Computed values

Task: estimate the GGA-PBEsol result for La6 O12 U1 [R$\bar{3}$] (+1.5% (0001) biaxial strain, out-of-plane dimension fixed) (remark: without LO-TO splitting).
Answer: highest-frequency Γ mode without LO–TO splitting 668 cm⁻¹

Experimentally, Cu2 Ge1 S4 Zn1 (wurtz-stannite, Pmn21) has a band gap of 2.25 eV (direct).
Q: What does GGA-PBEsol give for Cu2 Ge1 S4 Zn1 [Aem2]?
A: The theoretical energy gap is 0.4 eV.

Q: What does r²SCAN give for F1 Li1 O2 Se1 [P2$_{1}$/m]?
A: The formation enthalpy is -1.6 eV atom⁻¹.

Task: estimate the r²SCAN result for MgTlO6Br [P312].
Answer: cell volume per atom 12 A^3/atom

Task: estimate the r²SCAN result for La2CoNiCu2Si4 [P4mm] (+3% biaxial strain in the (110) plane).
Answer: lattice strain perpendicular to the (110) planes -2.650 %

Task: estimate the TASK result for Bi2 Se5 Tl2 [P$\bar{3}$m1].
Answer: DOS within ~0.2 eV of E$_{F}$ 0.245 states/eV per atom

Q: What does r²SCAN give for RbKZnTe [F-43m]?
A: The bulk elastic modulus is 15 GPa.

Task: estimate the r²SCAN result for Ti3 Zn1 [I4/mmm].
Answer: cell volume per atom 16 A^3/atom

Q: What does PET-MAD-S 1.6 (machine-learned potential) give for Cd4 S1 Se2 Te1 [I$\bar{4}$2m]?
A: The bulk elastic modulus is 47 GPa.

Q: What does rSCAN give for A15 Cr$_{3}$Pt (+2.25% (111) biaxial strain, out-of-plane dimension fixed)?
A: The DOS within ~0.2 eV of E$_{F}$ is 1.515 states/eV per atom.

Task: estimate the r2SCAN0 result for Cd2 Hg1 Te5 Zn2 [I$\bar{4}$m2] (at the lattice parameters of Mg$_{2}$HgZn$_{2}$Te$_{5}$).
Answer: theoretical direct band gap 2.366 eV

Q: What does rVV10 give for C6H6N2OSe2 [P21]?
A: The cell volume per atom is 12 A^3/atom.

Q: What does PET-MAD-S 1.6 (machine-learned potential) give for Ga2 Li2 S1 Se3 [Fmm2] (remark: without LO-TO splitting)?
A: The highest-frequency Γ mode without LO–TO splitting is 360 cm⁻¹.

Q: What does r2SCAN+D3(BJ) give for stibnite Sb$_{2}$S$_{3}$ [Pnma] (+1.5% (100) biaxial strain, out-of-plane dimension fixed)?
A: The harmonic mean of the directional hole effective masses is 0.688 m_e, the elastic strain energy is 3.051 meV per atom and the direction-averaged in-plane stress σ$_{ip}$ (positive for tension) is 1.351 GPa.

In the lab, Pt1 Te2 (P-3m1) shows a formation enthalpy of -14 kcal/mol (298 K).
Q: What does RPA@r2SCAN give for Pt1 Te2 [P6$_{3}$mc]?
A: The formation enthalpy is -0.4 eV atom⁻¹.

Q: What does r²SCAN give for Ag2 Au4 In3 [C2/m]?
A: The formation enthalpy is -0.2 eV atom⁻¹.

Task: estimate the HSEsol result for Cr2Ga2SeS5 [Cm] (spins ferromagnetic).
Answer: largest atomic spin magnetic moment 3.095 μ_B

Q: What does BEEF-vdW give for C1 Cu2 La2 Si2 [C2/m]?
A: The theoretical energy gap is 0.0 eV.

Q: What does r2SCAN+rVV10 give for Mn1 Ni1 Zn6 [I4/mmm] (3 GPa)?
A: The net magnetic moment μ is 0.0 μB/atom.

Task: estimate the HSE result for Ba1 F6 Zr1 [Fm$\bar{3}$m] (-2.25% (110) biaxial strain).
Answer: onset of the high-absorption region (α ≥ 10/μm) 9.732 eV, reflectance at 589 nm 2.149 %, index of refraction at 589 nm 1.343, 589 nm extinction coefficient 0.000, index of refraction at 193 nm 1.416 and 193 nm extinction coefficient 0.000

Q: What does r2SCAN+rVV10 give for C6 Si5 Sn1 [R3] (uniaxial strain ε = -3% along [0001])?
A: The electron band mass is 0.33 m_e.

Q: What does PET-MAD-S 1.6 (machine-learned potential) give for Ag8 Ta1 Zr1 [C2/m]?
A: The formation enthalpy is 0.1 eV atom⁻¹.

Q: What does GGA-PBEsol give for Au2 La1 Mg1 Zn2 [C2/m] (remark: doubtful: it relaxed to a cell whose proportions differ from the given one's by over 8%)?
A: The cell volume per atom is 20 A^3/atom.

Q: What does r²SCAN give for ordered KTe$_{0.75}$Se$_{0.25}$ [Pm]?
A: The average of the 11 shortest interatomic distances from the K site is 3.639 Å.